clean Ru(0001) surface, reaction Ru(EtCp)2 → Ru(EtCp)* + EtCp* (Ru(EtCp)2 = bis(ethylcyclopentadienyl)ruthenium), 1.01 nm² cell
functional: rev-vdW-DF2//r2SCAN+rVV10
remark: r2SCAN+rVV10 missed its lab check on barriers; a higher saddle may lie on the way; a structure isn't fully relaxed
TS energy relative to separated reactants: -0.58 eV

amorphous SiO2, reaction Si-O + H2S → Si-SH + H-O of one molecule with one Si-O bond, at one 1.62 Å bond picked as typical, with the attacked Si bonded to 4 O, and the leaving O to 2 Si at an angle of 142° to the bond
functional: r2SCAN on r2SCAN+rVV10 geometries
remark: barely checked against measurements; a learned potential made the glass; probably about 0.2 eV too low, to judge by coupled cluster on molecules
transition-state energy relative to the gas-phase molecule and pristine glass: 2.38 eV
transition-state energy above the molecule's lowest state beside the bond: 2.40 eV

amorphous Al2O3 film surface with an areal OH density of 7.2/nm², reaction Hf(MeCp)2Me2 → Hf(MeCp)2Me* + Me* (Hf(MeCp)2Me2 = dimethylbis(methylcyclopentadienyl)hafnium), 2.22 nm² cell
functional: r2SCAN+rVV10
remark: this method missed its lab check on barriers; a lower path may exist; one patch of a glass that a learned potential made; the slab has a lower form
TS energy relative to separated reactants: -0.04 eV

Y2Si2O7 glass, reaction Si-O + H2O → Si-OH + H-O of one molecule with one Si-O bond, at one 1.66 Å bond picked as typical, with the attacked Si bonded to 4 O, and the leaving O to 1 Si and 2 Y at angles of 99° and 126° to the bond
functional: r2SCAN on r2SCAN+rVV10 geometries
remark: barely checked against measurements; a learned potential made the glass; other bonds change too; probably about 0.2 eV too low, to judge by coupled cluster on molecules; the search is unsure in glasses with a metal; a higher saddle may lie on the way
transition-state energy relative to the gas-phase molecule and pristine glass: 1.44 eV

clean W(110) surface, reaction AlEt3 → AlEt2* + Et* (AlEt3 = triethylaluminium), 1.13 nm² cell
functional: rev-vdW-DF2//r2SCAN+rVV10
remark: r2SCAN+rVV10 missed its lab check on barriers; a lower path may exist; the saddle may be that of another motion
TS energy relative to separated reactants: -2.26 eV
maximum activation energy from any minimum along the reaction path: 0.12 eV

pristine (100) surface of TiN, reaction Ru(EtCp)2 → C14H17Ru* + H* (by C-H scission, on the surface's metal atoms; Ru(EtCp)2 = bis(ethylcyclopentadienyl)ruthenium) at a full inhibitor layer of hexamethyldisilazane (bound by SiMe3(NHSiMe3) → Si2C6H18N* + ½ H2; 1.7 per nm²), 1.78 nm² cell
functional: r2SCAN+rVV10
remark: not checked against measurements; its electronic state is in doubt
TS energy relative to separated reactants: 1.35 eV
surface reaction barrier starting from the adsorbed state: 2.40 eV
change in transition-state energy due to the inhibitor (inhibited − uninhibited, most favorable site on each): 1.02 eV
ΔE_rxn (separated reactants → adsorbed products): 0.58 eV

a-Si3N4 with 4.3 NH2/nm² and 4.3 NH/nm², reaction [C7H5O2]* + HfCl4 → Cl* + [C7H5O2]HfCl3 at a full inhibitor layer of benzoic acid (bound by PhCOOH + NH2* → C7H5O2* + NH3; 4.3 per nm²), less one molecule per cell,, 1.16 nm² cell
functional: optB88-vdW//r2SCAN+rVV10
remark: not checked against measurements; its edge-sharing tetrahedra may be unusually reactive; one patch of a glass that a learned potential made; the slab has a lower form
TS energy relative to separated reactants: 1.21 eV
surface reaction barrier starting from the adsorbed state: 1.97 eV
ΔE_rxn (separated reactants → adsorbed products): -0.02 eV
energy of the separated products relative to the separated reactants: 0.48 eV

Si-rich hydrogenated amorphous silicon nitride (a-SiN:H, 13 at.% H, Si52N56H16 supercell), reaction Si-Si + H2O → Si-OH + H-Si of one molecule with one Si-Si bond, at one 2.6 Å bond picked for a low transition state, with the attacked Si bonded to 2 N and 2 Si, and the leaving Si to 1 N and 3 Si at angles of 109°, 112° and 126° to the bond
functional: r2SCAN+rVV10
remark: barely checked against measurements; the glass is a bond-switching model; probably about 0.2 eV too low, to judge by coupled cluster on molecules
transition-state energy relative to the gas-phase molecule and pristine glass: 0.13 eV
transition-state energy above the molecule's lowest state beside the bond: 0.85 eV

amorphous HfO2 with 6.7 OH per nm², reaction [C4H9S]* + Hf(MeCp)2Me(OMe) → Me* + [C4H9S]Hf(MeCp)2(OMe) (Hf(MeCp)2Me(OMe) = methoxo(methyl)bis(methylcyclopentadienyl)hafnium) at a full inhibitor layer of butanethiol (bound by BuSH + OH* → C4H9S* + H2O; 3.3 per nm²), 1.19 nm² cell
functional: HSE06-D3(BJ)//r2SCAN+rVV10
remark: not checked against measurements; one patch of a glass that a learned potential made
TS energy relative to separated reactants: 0.54 eV
surface reaction barrier starting from the adsorbed state: 1.62 eV
ΔE_rxn (separated reactants → adsorbed products): 0.15 eV
energy of the separated products relative to the separated reactants: 0.72 eV

bare Cu(111), reaction Ru(tmm)(CO)3 → Ru(tmm)(CO)2* + CO* (Ru(tmm)(CO)3 = tricarbonyl(trimethylenemethane)ruthenium) at a full inhibitor layer of 1-hexyne (bound by BuCCH → C6H9* + ½ H2; 6.1 per nm²), 1.48 nm² cell
functional: optB88-vdW//r2SCAN+rVV10
remark: not checked against measurements; a surface atom is drawn up, over an unknown barrier; from a constrained structure, not a true saddle; its electronic state is in doubt
TS energy relative to separated reactants: 2.92 eV
surface reaction barrier starting from the adsorbed state: 3.30 eV
change in transition-state energy due to the inhibitor (inhibited − uninhibited, most favorable site on each): 2.96 eV

amorphous SiOC (9 at.% C, no H, modeled as Si42C10O64), reaction Si-O + H2O → Si-OH + H-O of one molecule with one Si-O bond, at one 1.67 Å bond picked for a low transition state, with the attacked Si bonded to 4 O, and the leaving O to 2 Si at an angle of 133° to the bond
functional: r2SCAN+rVV10
remark: barely checked against measurements; the glass is a bond-switching model; probably about 0.2 eV too low, to judge by coupled cluster on molecules
transition-state energy relative to the gas-phase molecule and pristine glass: -0.16 eV

Zr2Al2O7 glass, reaction Al-O + NH3 → Al-NH2 + H-O of one molecule with one Al-O bond, at one 1.78 Å bond picked as typical, with the attacked Al bonded to 5 O, and the leaving O to 2 Al and 1 Zr at angles of 95° and 136° to the bond
functional: rev-vdW-DF2 on r2SCAN+rVV10 geometries
remark: barely checked against measurements; a learned potential made the glass; other bonds change too; probably about 0.2 eV too low, to judge by coupled cluster on molecules; the search is unsure in glasses with a metal; the attacked bond doesn't fully break; includes a lasting rearrangement of the glass
transition-state energy relative to the gas-phase molecule and pristine glass: 3.07 eV

SiOₓ (amorphous, x = 1.5, cell formula Si44O66), reaction Si-O + HF → Si-F + H-O of one molecule with one Si-O bond, at one 1.63 Å bond picked as typical, with the attacked Si bonded to 3 O and 1 Si, and the leaving O to 2 Si at an angle of 146° to the bond
functional: rev-vdW-DF2 on r2SCAN+rVV10 geometries
remark: barely checked against measurements; the glass is a bond-switching model; probably about 0.2 eV too low, to judge by coupled cluster on molecules
transition-state energy relative to the gas-phase molecule and pristine glass: 1.10 eV
transition-state energy above the molecule's lowest state beside the bond: 1.45 eV

disordered RuO2/Ru(0001) with 3.8 OH nm⁻², a stand-in for ruthenium's native oxide, reaction O-[C4H12NSi]* + MoCl5 → O-MoCl4* + [C4H12NSi]Cl at a full inhibitor layer of bis(dimethylamino)dimethylsilane (bound by SiMe2(NMe2)2 + H* → SiC4H12N* + C2H7N; 1.9 per nm²), 1.57 nm² cell
functional: r2SCAN+rVV10
remark: not checked against measurements; a structure isn't fully relaxed; from a constrained structure, not a true saddle; its electronic state is in doubt; one patch of a glass that a learned potential made; the true top may be higher
TS energy relative to separated reactants: 1.46 eV

GeO2 glass, reaction Ge-O + H2O → Ge-OH + H-O of one molecule with one Ge-O bond, lowest found in a search over such bonds
functional: PBE0-D3(BJ) on r2SCAN+rVV10 geometries
remark: barely checked against measurements; a learned potential made the glass; probably about 0.2 eV too low, to judge by coupled cluster on molecules
transition-state energy relative to the gas-phase molecule and pristine glass: 0.16 eV

organosilicate glass (SiCOH) with two methyl groups to three Si (modelled as Si27C18O45H54), reaction Si-O + H2 → Si-H + H-O of one molecule with one Si-O bond, at one 1.61 Å bond picked as typical, with the attacked Si bonded to 4 O, and the leaving O to 2 Si at an angle of 145° to the bond
functional: r2SCAN on r2SCAN+rVV10 geometries
remark: barely checked against measurements; the glass is a bond-switching model; probably about 0.2 eV too low, to judge by coupled cluster on molecules
transition-state energy relative to the gas-phase molecule and pristine glass: 2.77 eV
transition-state energy above the molecule's lowest state beside the bond: 2.80 eV